{"formula": "NaScGeS₄", "sg": "C2/m, #12", "xc": "r2SCAN+rVV10", "formation energy [eV/atom]": -1.29}
{"formula": "FeAgAl₂", "sg": "P4/nmm, #129", "xc": "r2SCAN meta-GGA", "formation energy [eV/atom]": -0.19}
{"formula": "CuMgGe₃N₅", "sg": "P2₁, #4", "xc": "r2SCAN meta-GGA", "formation energy [eV/atom]": -0.30}
{"formula": "In₂GeSe₅", "sg": "C222₁, #20", "xc": "r2SCAN+rVV10", "formation energy [eV/atom]": -0.52}